| Compound | Symmetry | Case | Theory | Remark | Result |
|---|---|---|---|---|---|
| β-ZrF<sub>4</sub>(100) surface | - | ligand transfer F* + SiCl4 → Cl* + SiFCl3, which hands Cl to a top Zr atom (originally bonded to 6 F; already with 1 Cl in place of as many F), A = 1.54 nm² per surface cell | transition-state theory on RPBE//r²SCAN+rVV10 | r2SCAN+rVV10 missed its lab check on barriers | log10 of the reaction rate per free site (s⁻¹) from the gas at 1 Torr and 150 °C -22.3; log10 of the reaction rate per free site (s⁻¹) from the gas at 1 Torr and 250 °C -18.0; log10 of the reaction rate per free site (s⁻¹) from the gas at 1 Torr and 350 °C -15.1 |
| inward migration of F at the ScSi(010) surface with Sc termination | - | axes c < a < b, the most weakly bound atom of an adsorbed layer of 10.3 F atoms/nm² (6 per cell), with the others left on the surface, from its most stable site up to 2.15 Å deep to that 2.15 to 4.3 Å deep | RPBE on rescaled rev-vdW-DF2 geometries | not checked against measurements; metastable, as a structure with another adatom moved lies lower; a whole plane shifted sideways, so it may depend on the slab's size; a lower minimum on the outer side makes the barrier from there higher; the saddle leads to a state with a displaced host atom; the saddle leads to a state with another adatom moved | overall electronic energy barrier (w/o ZPVE) 1.11 eV |
| amorphous indium zinc oxide with an atomic In:Zn ratio of 5:1 | - | In atom (bonded to 5 O; to 6 O without the defect; 2.39 Å from the defect) at an O vacancy with one H 3.4 Å away (charge -1; as H on metal; the missing O was bonded to 3 In and 1 Zn; the metals nearest to the vacant site are In at 1.7 Å, In at 2.0 Å, In at 2.4 Å, In at 2.5 Å and Zn at 3.7 Å) | DFT (r2SCAN) | not checked against measurements; a learned potential made the glass; the structure isn't a minimum in HSE06; it may ionize in a larger cell; metals trap two of the electrons, and in HSE06 such forms are almost never as stable as charge +1; without the cell's charged background, about 0.2 eV higher per unit of positive charge; with the core hole its sign may differ | In 1s BE shift (initial state only) vs. mean In BE of the defect-free film 0.09 eV; initial-state In 1s core-level binding energy shift relative to the same atom in the defect-free structure 0.34 eV |
| amorphous multicomponent oxide with In, Ga and Zn cations in a mole ratio of 3:2:1 | - | O atom (bonded to 2 In and 1 Ga; 1.95 Å from the defect) at interstitial H (charge -1; as a hydroxyl; nearest metals Ga at 2.4 Å, In at 2.8 Å, In at 3.0 Å, In at 3.2 Å and Ga at 3.2 Å) | DFT (r2SCAN) | such values missed their lab check; a learned potential made the glass; it may ionize in a larger cell; metals trap two of the electrons, and in HSE06 such forms are almost never as stable as charge +1; includes a lasting rearrangement of the glass | NQCC C_Q for ¹⁷O 3.77 MHz; asymmetry parameter of the nuclear quadrupole interaction 0.48 |
| the second transition state in the aqueous cleavage of the Si-O bond of Si(OH)3-OSi(CH3)3 (a cluster model of a silylated oxide or low-k film) by HF | - | 3 further explicit waters, etchant at 1 mol/L, associative path; at this point: H transfer | B3LYP-D4/C-PCM | - | interatomic distance r(Si-O) for the bond to the departing group 1.796 Å; magnitude of the imaginary frequency ν‡ 616 cm⁻¹ |
| α-cristobalite SiO<sub>2</sub>(101) slab terminated by 2.4 Me3SiO and 2.4 OH groups per nm² of surface | - | Si atom (bonded to 2 F, and to O of the surface) of intact adsorbed SiF2, areal coverage of 0.61 per square nanometer | r²SCAN ΔSCF on r²SCAN+rVV10 geometries | its lab check passed, but had no case like this; one of several forms of this termination; at best metastable, as a reacted form is lower | BE(Si 2p3/2) relative to E<sub>vac</sub> of the surface prior to adsorption (single-line experimental calibration) 107.48 eV; Si 2p3/2 BE shift from the substrate signal -0.37 eV; initial-state Si 2p3/2 chemical shift referenced to the substrate signal -0.64 eV; final-state component of the Si 2p3/2 CLS (referenced to the substrate line) 0.27 eV |
| Si–C bond breaking by HF<sub>2</sub>⁻ ions in aqueous solution for SiF<sub>3</sub>–CH<sub>2</sub>Cl, a cluster model of an unexposed or plasma-treated low-k dielectric film | - | 3 added explicit waters, c(etchant) = 1 mol/L, along the associative path | LC-ωPBE-D3(BJ)/SMD//B3LYP-D4 | this method missed its lab check | Gibbs free energy of the reactant complex relative to the separated reactants at 25 °C 29.1 kJ mol⁻¹; Gibbs free energy of the first intermediate (adduct) relative to the separated reactants at 25 °C -8.8 kJ mol⁻¹; ΔG(separated reactants → TS2) for Si–F bond formation with transfer of H at 25 °C 13.6 kJ mol⁻¹; ΔG(separated reactants → adduct Int2) at 25 °C 0.6 kJ mol⁻¹; Gibbs energy of the third transition state relative to the separated reactants (Si-C breaks and 2 H transfers, 25 °C) 84.9 kJ/mol; ΔG(separated reactants → product complex) at 25 °C -136.8 kJ mol⁻¹ |
| β-Si<sub>3</sub>N<sub>4</sub>(0001) with 6.0 F and 6.0 NH per nm² | - | C atom (in C2H5; bonded to 2 H and C, and to Si of the surface) of reacted AlEt3 (split into C4H10AlF (with F from the slab, on F) and C2H5 (on Si)), areal coverage of 0.67 per square nanometer | PBEsol ΔSCF on r²SCAN+rVV10 geometries | its lab check passed, but had no case like this; other products may be lower | BE(C 1s) relative to E<sub>vac</sub> of the surface prior to adsorption (single-line experimental calibration) 289.42 eV |
| aqueous conversion of [Hg(C2O4)2(H2O)2]²⁻ (distorted square pyramidal, singlet, ligand bound by 3 carboxyl O) to [Hg(C2O4)2(H2O)]²⁻ (square pyramidal, singlet, ligand bound by 4 carboxyl O) | - | balanced by liquid water; ligand, in any protonation state: oxalate | LC-ωPBE-D3(BJ)/SMD//B3LYP-D4 with no outer waters | not checked against measurements | standard Gibbs energy change at 25 °C -21.1 kJ mol⁻¹ |
| (2×1)-reconstructed Si(001) slab with the remaining surface sites capped by Cl atoms | - | reaction B(CH3)3(g) → B(CH3)2* + CH3* (dissociative adsorption) at the two atoms of one dimer (bare Si and bare Si), lateral cell size 2.36 nm² | transition-state theory on HSE06-D3(BJ)//r²SCAN+rVV10 | r2SCAN+rVV10 missed its lab check on barriers | log10 of the reaction rate per free site (s⁻¹) from the gas phase at 1 Torr and 400 °C 3.0; log10 of the reaction rate per free site (s⁻¹) from the gas phase at 1 Torr and 600 °C 2.6; log10 of the reaction rate per free site (s⁻¹) from the gas phase at 1 Torr and 800 °C 2.4; log10 of the reaction rate per free site (s⁻¹) from the gas phase at 1 Torr and 1000 °C 2.3; log10 of the rate constant (s⁻¹) for reaction from the adsorbed state at 400 °C 9.8; log10 of the rate constant (s⁻¹) for reaction from the adsorbed state at 600 °C 10.0 |
| surface step CH<sub>3</sub>OH* → CH<sub>3</sub>* + OH* on Ir (111) precovered by 1.9 (Cp) per nm² | - | lateral cell area: 1.61 nm² | rev-vdW-DF2 | this method missed its lab check on clean surfaces' barriers; the layer has a lower arrangement that the search missed; it binds differently on the clean surface; the clean surface's cell may differ in width | transition-state destabilisation relative to the clean surface, both energies referenced to the gas (positive = less stable) -0.15 eV |
| clean a-Al<sub>2</sub>O<sub>3</sub> slab | - | C atom (bonded to 2 C and O, and to O of the surface) of intact adsorbed acetylacetone (enol), areal coverage of 0.90 per square nanometer | r²SCAN on r²SCAN+rVV10 geometries | one small patch, and a learned potential made the glass; at best metastable, as a reacted form is lower | atoms-in-molecules (AIM) charge on C in the ground state 0.89 e; Bader charge on C in the core-hole state, including the charge of the hole -0.16 e; Bader electrons gained by the adsorbate upon core-hole creation (overestimates the charge transfer) 0.57 |
| O-deficient site (V_O) with added F close to the a-HfO<sub>2</sub>/a-SiO<sub>2</sub> interface | - | a-SiO<sub>2</sub> side of interface 1, d = 1.5 Å | TASK | one site in one model; shallow levels aren't counted | stable charge state at the VBM of amorphous HfO<sub>2</sub> 1 e; charge state of lowest formation energy at the conduction band minimum of amorphous HfO<sub>2</sub> -1 e |
| a single Ni adatom at a close-packed step of Al(100) | - | - | r²SCAN+rVV10 | the adatom is metastable, as it's lower once it enters or rearranges the surface | adatom energy at the step bottom relative to the terrace -0.111 eV |
| Hf(MeCp)2 adsorbed on Si-terminated HfSi(210) (axes b < c < a) | - | - | rev-vdW-DF2 | this method missed its lab check | ΔE<sub>f</sub> (vs. Hf(s), CH<sub>4</sub>(g), H<sub>2</sub>(g)) 9.80 eV |
| MgO | Fm-3m | Ga on Mg's site, charge 0, spin 1/2, about Oh symmetry, nucleus: Mg with 6 O at 2.10 to 2.11 Å, 5.16 Å from the atom with the most spin, mean of 24 alike | DD-PBE0 on HSE06 geometries | this charge is never the stable one | ²⁵Mg NQCC 0.16 MHz; local spin population from Voronoi analysis 0.000 electrons |
| silicon vacancy (V_Si) in the vicinity of the Si(111)-SiO<sub>2</sub> interface | - | 0.9 Å into the Si from interface 1, at a site bonded to 1 O + 3 Si | TASK | one site in one model; one charge is only metastable; includes a wider rearrangement of the stack; the carrier is trapped on other atoms nearby; its rebonding leaves an atom further out short of a bond; the same calculation in HSE06 missed its lab check | (-1/-2) charge transition level above the Si VBM 1.39 eV |
| wurtzite GaN | P63mc | Ag on Ga's site, charge -1, spin 1/2, about C3v symmetry, nucleus: Ga with 4 N at 1.88 to 1.96 Å, 3.87 Å from the atom with the most spin, mean of 6 alike | r²SCAN on HSE06 geometries | the isotropic part lacks core polarization; in a test radical the isotropic part was over 25% off the all-electron value | isotropic hyperfine parameter a(⁶⁹Ga) -8.89 MHz; b(⁶⁹Ga) (axial hf term, A∥ = a + 2b) 0.33 MHz |
| cubic BN | - | Cu-for-B substitution, charge +1, spin 3/2, about Td symmetry, nucleus: B with 4 N at 1.56 to 1.57 Å, 3.62 Å from the atom with the most spin, mean of 6 alike | DD-PBE0 on HSE06 geometries | - | ¹¹B isotropic HFCC -0.33 MHz; axial part b of the boron-11 hyperfine tensor (where A∥ = a + 2b) 0.37 MHz; boron-11 quadrupole coupling constant (QCC) -0.09 MHz; local spin population from Voronoi analysis 0.000 electrons |
| HBr adsorbate on the clean (110) surface of niobium | - | molecularly adsorbed at 0.81 per nm² | r²SCAN+rVV10 | at best metastable, as a reacted form is lower in r2SCAN+rVV10 | surface preparation energy (distortion to the adsorption geometry) 0.06 eV; adsorbate preparation energy 0.01 eV; ΔE<sub>int</sub> of the deformed adsorbate and slab -0.51 eV; ΔE<sub>c</sub>,nl on adsorption (nonlocal dispersion term) -0.18 eV; zero-point vibrational energy difference upon adsorption 0.02 eV; highest harmonic wavenumber of the adsorbate 2315 cm⁻¹ |
| amorphous multicomponent oxide with In, Ga and Zn cations in a mole ratio of 2:1:3 | - | In atom (bonded to 6 O; 3.65 Å from the defect) at an O vacancy (charge 0; the missing O was bonded to 2 In and 2 Zn; nearest metals Zn at 1.4 Å, In at 1.8 Å, Zn at 1.9 Å, In at 2.5 Å and In at 3.5 Å) | DFT (r2SCAN) | such values missed their lab check, which had only other elements; a learned potential made the glass | nuclear quadrupole interaction constant C_Q(¹¹⁵In) 150 MHz; asymmetry parameter of the nuclear quadrupole interaction 0.46 |
| ferroelectric orthorhombic ZrO<sub>2</sub> (space group Pca21) with 1.56% of the anion sites occupied by N and 1.56% by H | - | mechanically free, Zr<sub>32</sub>O<sub>62</sub>NH cell, lowest of the unconstrained pathways found for reversing the polarization of 32 formula units | HSE06 on r²SCAN+rVV10 geometries | - | calculated energy gap (at the transition state) 5.17 eV |
| monoclinic Ga<sub>2</sub>O<sub>3</sub> | - | Be–Si complex (Be<sub>Ga</sub>–Si<sub>Ga</sub>), charge 0, on the Ga site with 4 O at 1.84 to 1.87 Å, atom: O with 1 Si at 1.64 Å, 1 Be at 1.78 Å and 1 Ga at 2.02 Å, 1.6 Å from the defect | HSE06 ΔSCF on r²SCAN geometries | such values missed their lab check | O 1s BE shift referenced to the same crystallographic site in the pristine host 0.27 eV; O 1s core-level shift with respect to the site-averaged pristine bulk value 0.40 eV |
| amorphous Ga-Zn oxide (Ga:Zn = 1:2) | - | O atom (neighbours Zn at 1.91 Å (which has 4 O), Zn at 1.96 Å (3 O), Zn at 2.00 Å (4 O), Zn at 2.14 Å (4 O); 2.91 Å from the defect) at an O vacancy (charge +2; the missing O was bonded to 3 Zn; nearest metals Zn at 1.8 Å, Zn at 1.9 Å, Ga at 3.0 Å, Ga at 3.1 Å and Ga at 3.2 Å) | LAK with a full core hole on r²SCAN geometries | such values missed their lab check; a learned potential made the glass; includes a lasting rearrangement of the glass | oxygen K-edge absorption threshold shift ΔE relative to the same atom in the absence of the defect 0.38 eV; centre-of-gravity shift of the O K-edge absorption spectrum with respect to the same atom in the defect-free cell 0.22 eV |